Calculated properties

Task: estimate the HSE06+D3(BJ) result for the Ir_{Nb} defect in 2H-niobium disulfide (1 in 8).
Answer: substitution energy 1.34 eV

Task: estimate the DFT (r2SCAN) result for Cd substituting for Cu in Cu3N [Pm-3m] (1 in 24) (remark: doubtful).
Answer: substitution energy 0.39 eV

Q: What does BEEF-vdW give for the Ge_{Pb} defect (site 1 of 2) in Pb3Se4Sn [Pmn2_1] (1 in 12) (remark: doubtful: it includes the strain energy of another functional's geometry)?
A: The substitution energy is 0.79 eV.

Q: What does DFT (PBEsol) give for the Si_{P} defect in AlAsGaP [P3m1] (1 in 9) (remark: doubtful)?
A: The substitution energy is 2.07 eV.

Q: What does DFT (LDA) give for Ni substituting for Zn in Cu2ZnGeTe4 [I-4] (1 in 4) (remark: doubtful: it includes the strain energy of another functional's geometry)?
A: The substitution energy is 0.99 eV.

Task: estimate the DFT (r2SCAN) result for the Cu_{Cd} defect in CdO4Zn3 [Pmn2_1] (1 in 4).
Answer: substitution energy 1.75 eV

Task: estimate the DFT (PBEsol) result for Sb substituting for As in Ga3AlP2As2 [Amm2] (1 in 8).
Answer: substitution energy 0.79 eV

Task: estimate the SCAN+rVV10 result for the Sb_{Mg} defect in Ba2H6Mg [Fm-3m] (1 in 8) (remark: doubtful: it includes the strain energy of another functional's geometry).
Answer: substitution energy 5.17 eV

Q: What does hybrid DFT (HSE06) give for the Nb_{Ti} defect in A15 IrTi3 (1 in 24) (remark: doubtful: the cells may differ in a second way, such as a distortion that only some of them made, so their differences needn't come from the stated change)?
A: The substitution energy is -0.31 eV.

Task: estimate the DFT (r2SCAN) result for the Al_{Sn} defect in BiCuSn [F-43m] (1 in 8) (remark: doubtful).
Answer: substitution energy -0.10 eV

Task: estimate the BEEF-vdW result for the Ir_{Si} defect in chalcopyrite zinc silicon arsenide [I-42d] (1 in 8) (remark: doubtful: it includes the strain energy of another functional's geometry).
Answer: substitution energy 1.35 eV

Task: estimate the r²SCAN+SOC result for the Hf_{La} defect in La2NiRu3 [R-3m] (1 in 8).
Answer: substitution energy -0.06 eV

Task: estimate the DFT (r2SCAN) result for Fe substituting for W in WO3 [Pbcn] (1 in 8).
Answer: substitution energy 7.75 eV

Task: estimate the hybrid DFT (HSE06) result for the Mn_{Ir} defect (next to 1 Co and 6 La) in AuCoIr2La6 [R3] (1 in 6) (remark: doubtful: it includes the strain energy of another functional's geometry).
Answer: substitution energy 1.98 eV

Task: estimate the optB88-vdW result for Ta substituting for Ti in TiPdGe [P31m] (1 in 9) (remark: doubtful: it includes the strain energy of another functional's geometry).
Answer: substitution energy 0.99 eV

Q: What does PBEsol+D3(BJ) give for the Ga_{Cd} defect (site 3 of 3) in Cd6MgTe7 [Cm] (1 in 12) (remark: doubtful: it includes the strain energy of another functional's geometry)?
A: The substitution energy is 0.72 eV.